Computed values

According to binary-encounter-Bethe (BEB) theory on Hartree-Fock orbitals with an ωB97M-V threshold, gaseous V(SiH3)Cl3 (name: trichloro(silyl)vanadium) (remark: not checked against measurements) has a total ionization cross section at an incident electron energy of 10 eV of 0.0359 Å², a total ionization cross section at an incident electron energy of 12 eV of 0.130 Å² and a total ionization cross section at an incident electron energy of 15 eV of 1.49 Å².

At the harmonic transition-state theory on r2SCAN+rVV10//rev-vdW-DF2 level, the reaction AlCpI* → AlI* + (Cp)* on Al/Cu-terminated η2-CuAl(001) (axes b < c < a) (remark: the same calculation in rev-vdW-DF2 missed its lab check on barriers; an adsorbate has partly split; the saddle has no imaginary mode on a rigid slab) shows a log10 of the rate constant of the forward reaction in s⁻¹ at 200 °C of 6.3, a log10 of the rate constant of the forward reaction in s⁻¹ at 300 °C of 7.1 and a log10 of the rate constant of the forward reaction in s⁻¹ at 400 °C of 7.6.

At the PBEsol on HSE06 geometries level, a calcium substitutional on hafnium paired with a sulfur substitutional on oxygen in monoclinic HfO2 (space group P21/c) (charge +1, spin 1/2, on the O site with 3 Hf at a mean 2.08 Å, about C1 symmetry, nucleus: O with 3 Hf at 2.04 to 2.13 Å, 2.62 Å from the atom with the most spin) (remark: this charge is never the stable one) shows an isotropic hyperfine parameter a for ¹⁷O of -8.60 MHz, an anisotropic ¹⁷O hyperfine coupling constant b (A∥ = a + 2b) of -6.22 MHz, a nuclear quadrupole coupling constant of ¹⁷O of 0.77 MHz and a N↑ − N↓ in the atom's Voronoi cell of 0.042 electrons.

According to PBEsol on r2SCAN geometries, the recoil ejection of H from the surface of clean Si(100)-p(2×2) buckled-dimer surface after addition of 6.8 HBr per nm² (kick along the outward normal to the H atom, which has 1 H-Si bond to the surface and lies 1.61 Å below the highest atom, 1.18 nm² cell at 0 K) (remark: the same calculation in r2SCAN missed its lab check on differences between elements' cohesive energies) has a neutral H removal energy at frozen geometry of 3.63 eV.

At the PBEsol (partly with r2SCAN force constants) + T-matrix and Boltzmann transport level, a tantalum substitutional on aluminum in wurtzite AlN (charge +1, 1 unpaired electron, no free-carrier scattering, averaged over directions) (remark: the same calculation in r2SCAN missed its lab check on dopants that give free carriers; the defect's scattering is probably a little low; leaves out scattering by the defect's spin or reorientation; from a small supercell, whose images affect the defect strongly; the force constants are rough; sensitive to a small gap between the defect's levels) shows a lattice thermal conductivity at 300 K for a defect concentration of 1 × 10¹⁷ cm⁻³ of 309 W m⁻¹ K⁻¹, a κ_L at 300 K with 1 × 10¹⁸ defects/cm³ of 287 W m⁻¹ K⁻¹, a phononic thermal conductivity at 300 K with 1 × 10¹⁹ defects per cubic centimetre of 216 W m⁻¹ K⁻¹, a κ_L at 300 K with 1 × 10²⁰ defects/cm³ of 94.6 W m⁻¹ K⁻¹ and a lattice thermal conductivity at 300 K for a defect concentration of 1 × 10²¹ cm⁻³ of 23.1 W m⁻¹ K⁻¹.

According to rev-vdW-DF2//r2SCAN+rVV10, the reaction O(surface) + 1/2 S2(g) → S(surface) + 1/2 O2(g) on initially bare α-MoO3(010), after replacing 7.0 O per nm² by S (1.29 nm² cell) (remark: not checked against measurements; the slab may be too thin) has a cumulative average reaction energy up to this coverage, starting from zero of 1.51 eV.

At the rev-vdW-DF2 level, the elementary step CH3CH2I* → C2H5* + I* on CH2CHCH2-covered Ir(111) with 2.9 preadsorbed CH2CHCH2 per nm² (1.03 nm² cell) (remark: this method missed its lab check on clean surfaces' barriers; the program warned about an electronic state; the layer rearranges into a higher form than its reference, and a lower one may exist; any barrier to entering the layer is left out) shows a transition-state energy relative to the gas-phase reactant of -0.28 eV.

At the HISS level, N on O's site near the interface of Al2O3 on GaN(0001) (1.1 Å into the amorphous Al2O3 from interface 1, the Ga face, (0001), of GaN against Al2O3, at a site bonded to 2 Al + 1 Ga) (remark: one site in one model; includes a wider rearrangement of the stack; not converged with the cell's size; the same calculation in HSE06 missed its lab check) shows an effective correlation energy U_eff at charge state +4 of 0.80 eV.

At the r2SCAN molecular dynamics level, the recoil ejection of MoO from the surface of monolayer of MoS2 with S replaced by O at 2.9 per nm² (kick along the outward normal to the group MoO as a whole with ligands that it shared with its neighbours, which has 4 Mo-S, 1 Mo-O and 2 O-Mo bonds to the surface and whose Mo lies 1.66 Å below the highest atom, 1.40 nm² cell at 0 K, one trajectory after a recoil of 19.29 eV, the departing fragment being the kicked atoms with any ligands that hung on them, less any that have broken away) shows a normal-component kinetic energy of the leaving fragment at 9.31 fs of 15.71 eV, a normal-component kinetic energy of the leaving fragment at 20.25 fs of 10.00 eV, a normal-component kinetic energy of the leaving fragment at 32.72 fs of 8.25 eV, a normal-component kinetic energy of the leaving fragment at 46.12 fs of 7.87 eV, a normal-component kinetic energy of the leaving fragment at 60.26 fs of 6.91 eV and a normal-component kinetic energy of the leaving fragment at 75.11 fs of 5.45 eV.

According to r2SCAN on HSE06 geometries, an aluminum substitutional on zirconium paired with an yttrium substitutional on hafnium in ordered Hf0.5Zr0.5O2 (space group Pc) (polar orthorhombic phase, Hf and Zr in alternate (001) planes, charge -1, spin 1/2, about C1 symmetry, nucleus: Y with 7 O at 2.14 to 2.43 Å, part of the defect, 2.43 Å from the atom with the most spin) (remark: this charge is never the stable one; the isotropic part lacks core polarization) has a ⁸⁹Y Fermi contact coupling a_iso of 0.97 MHz and a ⁸⁹Y uniaxial hyperfine constant (A∥ − a_iso)/2 of -0.51 MHz.

According to r²SCAN, antipolar Pbca-Hf0.5Zr0.5O2 with 12.5% of the host cations replaced by scandium and 3.12% of the oxygen sites left vacant to compensate (clamped to the polar phase's (111) plane at +2% biaxial strain, in its own lowest orientation, one quasi-random Hf14Zr14Sc4O62 cell) (remark: not checked against measurements) has a shortest axis of the pseudocubic unit cell of 5.081 Å, a median of the three pseudocubic lattice parameters of 5.136 Å and a maximum pseudocubic lattice parameter of 5.259 Å.

According to rev-vdW-DF2, the band of the Si-O stretch of OH bonded to Si (mixed with the bend of OH bonded to Si; motion of the slab's own bonds; 5 modes per cell) at the reacting site after the step Hf-O-H* + AlMe3 → Hf-O-AlMe2* + CH4 (earlier: HfCl4 binds at O-H and loses Cl as HCl, then H2O replaces the grafted group's Cl with OH, releasing HCl (three times)) on α-cristobalite SiO2(101) slab bearing 4.9 single silanols (≡Si-OH) per square nanometer of surface (1.6 nm² cell) (remark: such values missed their lab check in r2SCAN+rVV10; the product may have lower forms) has an intensity-weighted ⟨ν̃_harm⟩ of 921 cm⁻¹.

At the r2SCAN+rVV10 with HSE06 band edges level, a tin substitutional on tellurium in α-Bi2Te3 (on the 6c site with 3 Bi + 2 Te neighbours at a mean 3.36 Å, in the growth that favours it most, with chemical potentials relative to the elements of -0.12 eV for Sn and -0.45 eV for Te) (remark: a lower state may be missing; not checked against measurements) shows a ΔE_f(q = -2) with the Fermi energy at the VBM of 2.06 eV.

According to HSE06, oxygen-vacancy–sulfur complex near the interface of an amorphous SiO2 film on amorphous InGaZnO4 (6.4 Å into the amorphous InGaZnO4 from interface 1) (remark: one site in one model; a nearby site is lower; a lower state of another sort isn't counted; a lower structure may be missing; the passivant doesn't stay bonded at the defect; includes a wider rearrangement of the stack; an unsure charge correction; not checked against measurements) has an E_bind of S (isolated-atom reference, positive = stable against loss of the atom), E_F at the amorphous InGaZnO4 VBM of 10.90 eV and a binding energy of S relative to a free S atom (positive if bound), Fermi level at midgap of amorphous InGaZnO4 of 5.66 eV.

At the HSE06 level, interstitial O near the Si2N2O/Si(001) interface (4.4 Å into the amorphous Si2N2O from interface 1, bonded to 2 Si at charge 0, bonded to 3 Si at charge -2) (remark: one site in one model; shallow levels aren't counted; includes a wider rearrangement of the stack) shows a thermodynamically stable charge state across the entire band gap of Si of 0.00 e.

At the RPBE//r2SCAN+rVV10 level, H adsorbed on clean Nb(110), coverage 9.8 nm⁻² (0.92 nm² cell) (remark: r2SCAN+rVV10 missed its lab check on level shifts) shows an electronic work function of 4.22 eV and a change in work function from the unmodified surface of -0.16 eV.

At the r²SCAN level, interstitial sodium diffusion in MoP (space group P-6m2) (remark: not checked against measurements) shows an activation energy for migration in three dimensions of 0.87 eV and a solution energy at the highest saddle point, relative to bulk Na of 8.38 eV.

At the ωB97X-D3(BJ) level, gaseous SbCl2(OSiMe3)⁻ (doublet, anion of: dichloro(trimethylsiloxo)antimony) shows a center–ligand internuclear distance R(Sb–Cl) of 2.594 Å, a Sb–O distance of 1.954 Å, a Cl–Sb–Cl interatomic angle of 164 deg and an angle subtended at Sb by Cl and O of 87 deg.

According to B3LYP-D4/C-PCM, the transition state in the aqueous cleavage of the Ge-Ge bond of GeH2(GeH3)-GeH3 (a cluster model of germanium) by HF2⁻ (1 further explicit water, etchant at 1 mol/L, direct path with no adduct; at this point: 2 Ge-F bonds form, Ge-Ge breaks and H transfer) has a Ge–Ge_LG distance (LG: leaving group) of 3.918 Å and an absolute value of the imaginary frequency of 49 cm⁻¹.

At the r2SCAN ΔSCF level, an In atom (with a share of the trapped electrons; neighbours O at 2.07, 2.19, 2.24 and 2.32 Å; nearest metal Ga at 2.61 Å; 3.93 Å from the defect) at interstitial H (charge -1; as a hydroxyl; nearest metals Ga at 2.3 Å, Ga at 2.4 Å, Ga at 2.6 Å, Ga at 2.7 Å and Ga at 2.8 Å) in amorphous indium gallium zinc oxide with an atomic ratio of In:Ga:Zn = 1:4:1 (remark: not checked against measurements; a learned potential made the glass; metals trap two of the electrons, and in HSE06 such forms are almost never as stable as charge +1; includes a lasting rearrangement of the glass; without the cell's charged background, about 0.2 eV higher per unit of positive charge) shows an In 3d chemical shift in binding energy, referenced to the average of all In sites in the defect-free film of -0.58 eV.

At the r2SCAN+rVV10 level, strontium-doped Hf0.5Zr0.5O2 in the polar Pca2_1 phase, Sr on 3.12% of cation sites with compensating V_O on 1.56% of O sites ((001) film at +3% biaxial strain, one quasi-random Zr16Hf15SrO63 cell, uniform polarization reversal with the polar and spacer layers swapping roles) (remark: not checked against measurements) shows a total energy change on polarization reversal with the dopant configuration frozen of 7.5 meV per formula unit and a spontaneous polarization P_s (half the switched charge along c) of 36.7 μC/cm².

At the transition-state theory on r2SCAN+rVV10 level, the reaction H* + H* → H2(g) (recombinative desorption) at two bonded surface atoms (Ga-H and Bi-H) on otherwise unpassivated GaAs(110) surface (1.35 nm² cell) (remark: this method missed its lab check on barriers) shows a common logarithm of the reaction rate constant over the barrier (s⁻¹) at T = 400 °C of 8.0, a common logarithm of the reaction rate constant over the barrier (s⁻¹) at T = 550 °C of 8.9 and a common logarithm of the reaction rate constant over the barrier (s⁻¹) at T = 700 °C of 9.5.

According to HSE06 on r2SCAN geometries, a Ga atom (bonded to 4 O; 3.46 Å from the defect) at an O vacancy holding one H (charge +1; as H on metal; the missing O was bonded to 1 In and 2 Ga; nearest metals Ga at 1.9 Å, In at 2.1 Å, Ga at 2.4 Å, Zn at 2.8 Å and In at 3.6 Å) in amorphous indium gallium zinc oxide with an atomic ratio of In:Ga:Zn = 1:2:1 (remark: such values missed their lab check; a learned potential made the glass) has a C_Q(⁷¹Ga) of 21.8 MHz.

At the binary-encounter-Bethe (BEB) theory on G0W0 levels//ωB97X-D3(BJ) level, gaseous PtCl (name: platinum monochloride) (remark: not checked against measurements) shows an electron-impact ionization rate constant (Maxwellian EEDF, T_e = 2 eV) of 4.9e-16 m³/s, an electron-impact ionization rate constant (Maxwellian EEDF, T_e = 3 eV) of 3.6e-15 m³/s, an electron-impact ionization rate constant (Maxwellian EEDF, T_e = 5 eV) of 2e-14 m³/s and an electron-impact ionization rate constant (Maxwellian EEDF, T_e = 10 eV) of 9.2e-14 m³/s.

At the r2SCAN+rVV10 on rev-vdW-DF2 geometries level, an ordered monolayer of the phosphonic acid C11H25O3P (R-PO(OH)2 → RPO3H* + H*, R = undecyl, H* on a surface anion) on pristine (110) surface of rutile SnO2 (remark: this kind of calculation missed its lab check; sensitive to the slab's thickness; at one density or more, not every molecule is bonded to the surface; at one density or more, a proton has passed between the heads, so the equation gives their average form; at one density or more, protons moved, so the layer isn't quite the equation's product) shows a grafting density giving the lowest per-molecule energy (of 2.33, 3.11 and 4.66) of 2.33 molecules/nm².

According to r²SCAN, an In atom (bonded to 5 O and 1 H; to 6 O without the defect; 2.06 Å from the defect) at an O vacancy holding two H (charge 0; as two H on metals; the missing O was bonded to 4 In; nearest metals In at 2.2 Å, In at 2.3 Å, In at 2.4 Å, In at 2.8 Å and Zn at 3.0 Å) in amorphous In-Ga-Zn oxide (In:Ga:Zn = 2:1:3) (remark: such values missed their lab check, which had only other elements; a learned potential made the glass) has a ¹¹⁵In C_Q of -238 MHz and an electric field gradient asymmetry parameter of 0.58.

According to HSE06, a carbon substitutional on oxygen paired with a zinc substitutional on aluminum in sapphire (Al2O3) (charge -1, spin 1, about C1 symmetry, nucleus: O with 3 Al at 1.81 to 1.97 Å and 1 Zn at 2.16 Å, 2.64 Å from the atom with the most spin) has an isotropic hyperfine parameter a for ¹⁷O of -20.8 MHz, an anisotropic ¹⁷O hyperfine coupling constant b (A∥ = a + 2b) of -5.96 MHz, a nuclear quadrupole coupling constant of ¹⁷O of 2.20 MHz, an asymmetry parameter η of 0.63, a N↑ − N↓ in the atom's Voronoi cell of 0.073 electrons and an integrated s spin density inside the atomic PAW sphere of 0.005 electrons.

According to rev-vdW-DF2, solid MoSn(tBu)2(C5H5)(Me)(CO)3 (molecular crystal, space group C2/c, 4 formula units per primitive cell) (remark: this method missed its lab check on differences between like compounds; this functional's sublimation energies depend on the pseudopotentials) has a sublimation energy at 0 K without ZPE of 123.5 kJ mol⁻¹, an enthalpy of sublimation at 298 K, estimated as the static sublimation energy minus 2RT of 118.5 kJ mol⁻¹, a cohesive energy of the crystal relative to unrelaxed molecules of 125.9 kJ mol⁻¹ and an energy change on relaxing an isolated molecule from its crystal geometry of -2.4 kJ mol⁻¹.

According to r²SCAN, oxygen vacancy in amorphous mixed In–Hf oxide, metal ratio In:Hf = 5:1 (Fermi level at the conduction band minimum, against ½O2) (remark: a learned potential made the glass; not checked against measurements; some of its traps are shallow in r2SCAN, and may ionise in a larger cell) has a site-to-site standard deviation of the formation energy in charge state 0 of 0.48 eV.

According to r2SCAN+rVV10, a 4-atom Bi cluster on monolayer WS2 (lowest heaped or upright form) has a shortest Bi-Bi distance in the cluster of 2.98 Å, a shortest distance to a surface S atom of 3.80 Å, a Σq_Bader over the cluster atoms of 0.17 e, a net spin magnetization of the cluster by Hirshfeld partitioning of 0.0 μ_B and a metal–support adhesion energy of the whole cluster, with the free cluster held in its adsorbed shape (positive if bound) of 0.68 eV.

At the PBE0-D3(BJ) on r2SCAN+rVV10 geometries level, the reaction Si-N + HCl → Si-Cl + H-N of one molecule with one Si-N bond in Si2N2O glass (at one 1.76 Å bond picked as typical, with the attacked Si bonded to 1 O and 3 N, and the leaving N to 3 Si at angles of 134° and 139° to the bond) (remark: not checked against measurements; a learned potential made the glass) shows a pre-reaction complex (PRC) formation energy from the free gas molecule and the empty glass host of 2.19 eV.

At the r2SCAN+rVV10 level, the reaction O-H* + Zr(MeCp)2Me(OMe) → O-Zr(MeCp)2(OMe)* + CH4 (first ligand exchange) on hydroxylated monoclinic ZrO2(-111), with 4.5 bridging OH per nm² (1.33 nm² cell) (remark: not checked against measurements) shows a reaction energy from separated reactants to separated products of -2.80 eV, an E(separated products) − E(separated reactants) at the best site found of -3.00 eV, a ΔE_rxn from separated reactants to products still adsorbed on the surface of -3.10 eV and a desorption energy E_des of the gaseous product of 0.30 eV.